Computed values

the gas-phase dissociative electron attachment e⁻ + GaH2(NiPr2) → GaH(NiPr2) + H⁻ / r²SCAN-D4//ωB97X-D3(BJ) (remark: not checked against measurements) / thermochemical threshold Eth(0 K) 2.66 eV
gas-phase DEA reaction ZrCl(OH) + e⁻ → Zr(OH) + Cl⁻ / B2GP-PLYP-D3(BJ)//ωB97X-D3(BJ) (remark: not checked against measurements; a ground state's spin is unsure; spin-contaminated) / thermochemical threshold Eth(0 K) 1.73 eV
the gas-phase dissociative ionization e⁻ + HfCl3(OPh) → HfCl2(OPh)⁺ + Cl + 2 e⁻ / r²SCAN-D4//ωB97X-D3(BJ) (remark: not checked against measurements) / thermochemical threshold Eth(0 K) 12.39 eV
gas-phase dissociative ionization e⁻ + Nb(NtBu)H3 → NbH3⁺ + NtBu + 2 e⁻ / r²SCAN-D4//ωB97X-D3(BJ) (remark: not checked against measurements) / thermochemical threshold Eth(0 K) 13.97 eV
the gas-phase dissociative electron attachment e⁻ + SiCl2(OEt) → SiCl2 + OEt⁻ / B2GP-PLYP-D3(BJ)//ωB97X-D3(BJ) (remark: not checked against measurements) / thermochemical threshold Eth(0 K) 1.50 eV
the gas-phase ion-pair formation e⁻ + In(hmds) → In⁺ + hmds⁻ + e⁻, hmds: bis(trimethylsilyl)amido / r²SCAN-D4//ωB97X-D3(BJ) (remark: not checked against measurements) / thermochemical threshold Eth(0 K) 6.82 eV
the gas-phase dissociative electron attachment e⁻ + GeCl3(StBu) → GeCl3⁻ + StBu / B2GP-PLYP-D3(BJ)//ωB97X-D3(BJ) (remark: not checked against measurements) / thermochemical threshold Eth(0 K) -0.66 eV
gas-phase dissociative electron attachment e⁻ + CuCp(NCMe) → CuCp⁻ + MeCN, NCMe: acetonitrile / PBE0-D3(BJ)//ωB97X-D3(BJ) (remark: not checked against measurements; a structure keeps a stray imaginary mode) / thermochemical threshold Eth(0 K) 0.70 eV